crystal  system  functional  maximum bond angle θ(O-Ti-S) [degrees]
gaseous Ti(OMe)4(SMe2)⁻  doublet, anion of: (dimethyl sulfide)tetramethoxotitanium  ωB97X-D3(BJ)  180